Calculated properties

Formula	Space group	Theory	Result
C₁₄H₁₂Br₂HgN₂O₄	C2/c, #15	HSE06	calculated least direct gap 4.39 eV; calculated band gap with spin-orbit coupling 4.28 eV; calculated least direct gap with spin-orbit coupling 4.29 eV
CaMnAmTiO6	Pc	r²SCAN+U	calculated least direct gap 0.62 eV; calculated band gap with spin-orbit coupling 0.00 eV
Bi1 Ca2 O1 Sb1 Sr2	I4mm, #107	GW (G₀W₀@r²SCAN)	calculated least direct gap 1.97 eV; quasiparticle weight at valence top 0.78; quasiparticle weight at conduction bottom 0.78; calculated band gap with spin-orbit coupling 1.43 eV; calculated least direct gap with spin-orbit coupling 1.55 eV
NaAgFeBr5	C2/c	HSE06	calculated least direct gap 1.61 eV